DFT results

[r²SCAN+rVV10] adsorbate-free Mo(110), band of the symmetric Mo-C stretch of C bonded to three Mo and O (one mode per cell) at the reacting site after the step Ru(dmbd)(CO)3 → Ru(dmbd)(CO)2* + CO* (dmbd = 2,3-dimethylbutadiene), 1.1 nm² cell (remark: not checked against measurements; the product may have lower forms): infrared band strength per cell for out-of-plane polarisation = 0.1 km/mol
[TASK on r²SCAN geometries] Zn-substituted 3C-SiC (F-43m, 1.56% of the C sublattice, dopant concentration 7.6×10²⁰ cm⁻³), periodic array of neutral dopants, at the undoped r2SCAN lattice, no spin-orbit coupling (remark: not checked against measurements): M_rms·V_cell for dopant scattering of holes (q = 0.62 Å⁻¹, states 0.14 eV from E_v) = 24 eV Å³
[rev-vdW-DF2] OH adsorbed on Rh(211) precovered with 1.7 hfac per nm², 1.78 nm² cell, hfac: hexafluoroacetylacetonate (remark: this method missed its lab check on clean surfaces; the layer has a lower arrangement that the search missed; the search may have missed a lower arrangement of the layer; the clean surface's cell may differ in width): ΔE_ads relative to the clean surface (positive = weaker adsorption) = -0.02 eV
[HSE06 ΔSCF on r²SCAN geometries] amorphous In-Ga-Zn oxide (In:Ga:Zn = 1:2:1), O atom (neighbours Ga at 1.84 Å (which has 4 O), Zn at 1.91 Å (4 O), In at 2.15 Å (5 O)), defect-free, quenched sample 6 (remark: not checked against measurements; a learned potential made the glass): core-electron binding energy shift ΔCEBE of O 1s from the O mean in the defect-free film = 0.07 eV
[r²SCAN ΔSCF on HSE06 geometries] Si3N4 on polar-face GaN, N atom (bonded to 1 N at 1.61 Å and 3 Si at 1.74 to 1.99 Å; 1.6 Å from the defect's centre; 4.7 Å into the amorphous Si3N4 from the interface at the Ga face (0001) of GaN) at an N dangling bond (backed by two Si) (charge +1; 3.6 Å into the amorphous Si3N4 from the interface at the Ga face (0001) of GaN) in a stack (remark: atoms' shifts narrowly missed their lab check; one small model of the interface; includes this model's interface dipole): E_B(N 1s) − ⟨E_B⟩(N 1s inside defect-free GaN) = 2.85 eV
[HSE06 hybrid DFT] a Si dangling bond (backed by one Ge, one O and one Si) near the interface of HfO2/SiO2 on Si0.5Ge0.5(001) strained to Si, 0.4 Å into the Si0.5Ge0.5 from interface 4, the lower (001) face of Si0.5Ge0.5 against SiO2, total charge 0, reaction: Si-H + H2O → Si-OH + H2 (remark: one path at one site in one model; the molecule starts bonded to another atom; not checked against measurements): IS energy vs. isolated neutral passivated site + H2O(g) = -1.16 eV
[LAK on r²SCAN geometries] Be-substituted 3C-SiC (F-43m, 1.56% of the Si sublattice, dopant concentration 7.6×10²⁰ cm⁻³), periodic array of neutral dopants, at the undoped r2SCAN lattice, site symmetry 3m, no spin-orbit coupling (remark: the same calculation in HSE06 missed its lab check; another form is close in energy, and other methods may prefer it): calculated band-gap change ΔE_g for jellium hole doping of the pure host to the same carrier concentration = 0.021 eV, optical effective mass of the undoped host with the same number of holes in a jellium background = 0.693 m_0, ħω_p (unscreened, undoped host with jellium background, equal hole density) = 1.23 eV
[HSE06//r²SCAN+rVV10] hydroxylated MgO(111), with 13.1 bridging OH per nm², after replacing 1.1 OH per nm² by F, 0.92 nm² cell: E_vac(modified) − E_vac(unmodified), each relative to the potential deep in the slab = 0.29 eV